First-principles data

We ran PBE+D3(BJ) on TiSn2S3Se3 [P3m1] (-1.5% biaxial strain in the (0001) plane) and found that its out-of-plane strain ε⊥ for the (0001) orientation is 1.112 %.
When α-titanium (under biaxial strain of -0.5% in the (0001) plane) is calculated with GGA-PBE, the out-of-plane strain ε⊥ for the (0001) orientation is 0.426 %.